Calculations on HfSe<sub>4</sub>Sr<sub>2</sub> (P2<sub>1</sub>/m) with r²SCANh yield a calculated bandgap energy of 3.1 eV.
Calculations on CdRb<sub>2</sub>SiTe<sub>4</sub> (I-42m) with r²SCAN yield a m<sub>h</sub>* (harmonic average over directions) of 0.636 m_0, a shear modulus (VRH average) of 9.81 GPa, a Young's modulus (Voigt–Reuss–Hill average) of 24.96 GPa, a second-order elastic constant C<sub>11</sub> of 29.95 GPa and a second-order elastic constant C<sub>12</sub> of 11.19 GPa.
With SevenNet-l3i5 (machine-learned potential), we obtain for As<sub>2</sub>Ga<sub>2</sub>NSb (Imm2) a volume of 21 Å³/atom.
With BLYP, we obtain for HfNi<sub>4</sub>S<sub>4</sub> (I-42m) (+0.5% biaxial strain in the (110) plane) a calculated bandgap energy of 0.0 eV.
Calculations on F<sub>6</sub>InVZn (P312) (spins alternating (0001) planes) with r²SCAN yield a calculated bandgap energy of 0.0 eV.
Calculations on MoSe<sub>4</sub>Te<sub>2</sub>W<sub>2</sub> (P3m1) (+1.5% biaxial strain in the (0001) plane) with SevenNet-0+D3(BJ) (machine-learned potential) yield a volume of 22 Å³/atom.
Calculations on Ca2ZrSnO6 (Pm) with SevenNet-l3i5 (machine-learned potential) yield a bulk elastic modulus of 116 GPa.
With MS-B86bl, we obtain for Co<sub>5</sub>NiRh<sub>4</sub> (P-6m2) (remark: doubtful: it includes the strain energy of another functional's geometry) an E<sub>form</sub> of 0.1 eV/atom.